* CdSnSBr₂ (Cmcm): r2SCAN+rVV10 shifted to the HSE06 gap index of refraction for a-polarized light (589 nm) 2.55, refractive index n along [010] at λ = 589 nm 2.49, index of refraction along c at a wavelength of 589 nm 2.57
* Zr₆RuIr (I4/mmm): r²SCAN avg. Bader charge (Zr) 0.62 e, avg. Bader charge (Ru) -1.55 e, avg. Bader charge (Ir) -2.14 e
* SrLa₅Sn₃ (P6₃/mcm): r²SCAN total spin moment (SOC included) 3.61 μB per formula unit
* CoPt₆Al (P4/mmm): r²SCAN density of states at the Fermi level with spin-orbit coupling 0.78 per eV per atom, cohesive energy with SOC 5.28 eV per atom
* SmSbTe (P4/nmm): r2SCAN+rVV10 optical reflectivity R at 450 nm 41 %, optical reflectivity R at 550 nm 29 %, optical reflectivity R at 633 nm 36 %, optical reflectivity R at 650 nm 38 %
* ScNbIr2Bi2 (Pmn21): r²SCAN EFG tensor eigenvalue V_zz for Sc 1.25 ×10²¹ V/m², asymmetry parameter η of the Sc EFG tensor 0.03, Sc NQCC (absolute value) 6.66 MHz, maximum scandium nuclear quadrupole resonance (NQR) frequency 1.43 MHz, EFG tensor eigenvalue V_zz for Nb 1.06 ×10²¹ V/m², asymmetry parameter η of the Nb EFG tensor 0.80
* BaSr3S4 (P4/mmm): r2SCAN+rVV10 elastic stiffness constant C11 92.6 GPa, elastic stiffness constant C12 44.6 GPa, elastic stiffness constant C13 18.0 GPa, elastic stiffness constant C33 120 GPa, elastic stiffness constant C44 24.3 GPa, elastic stiffness constant C66 50.5 GPa
* K₃Ba₂CeO₆ (C2/m): r²SCAN ρ × λ (worst axis) 160 ×10⁻¹⁶ Ω m², transport spin polarisation -100 %